Calculated properties

- LiZrNO [Pmmn], using the LiTiNO cell parameters: GGA-PBEsol average nearest-neighbor distance ⟨d_NN⟩ 2.019 angstrom, mean Zr-site bond distance (CN = 6) 2.085 angstrom